{"compound": "F2 adsorbate on the clean (0001) surface of cobalt", "system": "coverage 1.19 per nm², reacted: split into 2 × F (on Co), 1 F-F bond opened", "method": "vdW-DF2", "d_min(F_ads-Co_surf) [angstrom]": 2.07}